First-principles data

Task: estimate the r2SCAN+rVV10 result for In$_2$S$_3$ [Cm].
Answer: m$_e$* at 3° from the (100) plane normal 0.39 m_0, effective electron mass in the b direction 0.41 m_0 and electron effective mass at 3° from the c axis 0.48 m_0

Q: What does r2SCAN+U give for Li$_3$BiMnO$_6$ [C2]?
A: The effective electron mass in the b direction is 0.78 m_0, the electron effective mass perpendicular to the bc plane is 1.0 m_0 and the m$_e$* along c is 3.1 m_0.

Q: What does r2SCAN+rVV10 give for Ta$_3$SIBr$_6$ [P3m1]?
A: The effective mass of conduction electrons within the a–b plane is 8.9 m_0 and the m$_e$* along c is 1.3 m_0.

Task: estimate the r2SCAN+rVV10 result for CuAlAt4 [I-4].
Answer: effective mass of conduction electrons within the a–b plane 0.21 m_0 and m$_e$* along c 0.24 m_0